DFT (r2SCAN) gives calcite-type GaBO3 (R-3c) an n-type DOS effective mass of 0.66 m_0, a conduction band effective density of states Nc at 300 K of 1.3e+19 per cm³, a gap to the next-higher conduction band of 2.19 eV, an effective mass of a hole (m*h) of 2.4 m_0, a mh* (DOS) of 10 m_0 and an effective density of states for holes at T = 300 K of 7.9e+20 per cm³. DFT (r2SCAN) predicts that Ba2SrBiO6 (P21/c, no. 14) has a DOS at EF of 0.43 per eV per atom. hybrid DFT (HSE06) gives LiAl(CN2)2 (Pbcn) a calculated smallest direct gap of 4.85 eV and a calculated fundamental gap including spin–orbit effects of 4.83 eV. r2SCAN+rVV10 predicts that C30H22Cl2CuN2O12 (P-1, no. 2) has a depth of the other spin channel's band edge below the valence band maximum of 0.08 eV and an onset of opposite-spin states above the bottom of the conduction band of 0.27 eV. DFT (r2SCAN) gives BaMg3Ga (P21/m) a 44 component of the elastic stiffness tensor in Voigt notation of 32.9 GPa, a 55 component of the elastic stiffness tensor in Voigt notation of 11.1 GPa, a 66 component of the elastic stiffness tensor in Voigt notation of 25.7 GPa, a 15 component of the elastic stiffness tensor in Voigt notation of -0.9 GPa, a 25 component of the elastic stiffness tensor in Voigt notation of 0.9 GPa and a 35 component of the elastic stiffness tensor in Voigt notation of -10.0 GPa. r2SCAN+rVV10 gives CsBiSe2 (R-3m, no. 166) a minimum Bi–Se interatomic distance of 2.97 Å and a minimum Cs–Se interatomic distance of 3.56 Å. DFT (r2SCAN) predicts that WMnNi6 (P4/mmm, no. 123) has a N(EF) with SOC of 0.29 per eV per atom and an atomization energy per atom with SOC of 4.88 eV/atom. DFT (r2SCAN) predicts that VPt9In2 (P4/mmm, no. 123) has an average Bader volume per V atom of 9.1 Å3, an average Bader volume per Pt atom of 17.1 Å3 and an average Bader volume per In atom of 12.8 Å3. DFT (r2SCAN) gives danburite (CaSi2B2O8) a 11 component of the elastic stiffness tensor in Voigt notation of 148 GPa, a 12 component of the elastic stiffness tensor in Voigt notation of 79.7 GPa, a 13 component of the elastic stiffness tensor in Voigt notation of 62.3 GPa, a 22 component of the elastic stiffness tensor in Voigt notation of 237 GPa, a 23 component of the elastic stiffness tensor in Voigt notation of 60.6 GPa and a 33 component of the elastic stiffness tensor in Voigt notation of 230 GPa. DFT (r2SCAN) gives YMg2Ga (P4/mmm) an average interband ε₂ between 800 and 2500 nm of 26. DFT (r2SCAN) gives Nb2CrIr9 (P4/mmm, no. 123) an average volume per atom of 14.5 Å³/atom. DFT (r2SCAN) gives ZrRuRhPt (Pmmm, no. 47) a ρ × λ (worst axis) of 8.27 ×10⁻¹⁶ Ω m². r2SCAN+U+rVV10 gives Fr2CrI4 (I4/mmm) a degree of transport spin polarisation of 100 %. DFT (r2SCAN) gives La2Pd4PtSn3 (P-4m2, no. 115) a N(EF) with SOC of 0.56 per eV per atom. r2SCAN+U predicts that Ba4CrSn3O12 (Im-3m, no. 229) has an effective density of states for holes at T = 300 K of 1.5e+20 per cm³, an E(VB) − E(VB−1) in the spin channel of the valence-band maximum of 0.00 eV and an energy spacing ΔE between the α- and β-spin valence-band tops of 0.37 eV. hybrid DFT (HSE06) gives TlSrUBr6 (P-31c, no. 163) a magnitude of the largest U magnetic moment within atomic spheres of 2.79 μ_B. DFT (r2SCAN) gives Sc4GeTe2Se (P2/m, no. 10) an average volume per atom of 23.1 Å³/atom. DFT (r2SCAN) predicts that YRh4Zn8 (I4/mmm, no. 139) has a reflectance (λ = 450 nm) of 48 %, a reflectance (λ = 550 nm) of 47 %, a reflectance (λ = 633 nm) of 51 % and a reflectance (λ = 650 nm) of 53 %. DFT (r2SCAN) gives Zn3Al2 (P21/m, no. 11) a 11 component of the elastic stiffness tensor in Voigt notation of 160 GPa, a 12 component of the elastic stiffness tensor in Voigt notation of 44.0 GPa, a 13 component of the elastic stiffness tensor in Voigt notation of 62.1 GPa, a 22 component of the elastic stiffness tensor in Voigt notation of 179 GPa, a 23 component of the elastic stiffness tensor in Voigt notation of 47.0 GPa and a 33 component of the elastic stiffness tensor in Voigt notation of 159 GPa. r2SCAN+rVV10 gives MgHgTe2 (P-4m2, no. 115) an average Bader volume per Mg atom of 7.6 Å3, an average Bader volume per Hg atom of 29.7 Å3 and an average Bader volume per Te atom of 49.4 Å3. r2SCAN+rVV10 predicts that VSbS4 (C2/m) has an electron effective mass along b of 0.40 m_0 and an electron effective mass along a direction 28° from [101] of 1.6 m_0. r2SCAN+rVV10 predicts that Fr2NaYCl6 (Fm-3m, no. 225) has an E above hull of 0.0 meV/atom, a mass per unit volume of 4.18 g/cc and a DFT+SOC formation energy of -2.522 eV/atom. r2SCAN+U+rVV10 predicts that RbSrCrCl6 (P-31c, no. 163) has an average Bader volume per Rb atom of 28.6 Å3, an average Bader volume per Sr atom of 19.3 Å3, an average Bader volume per Cr atom of 9.2 Å3 and an average Bader volume per Cl atom of 34.5 Å3. r2SCAN+rVV10 gives Mg3Cd2O4(OH)2 (P-3m1) a conduction-band effective mass of 0.38 m_0.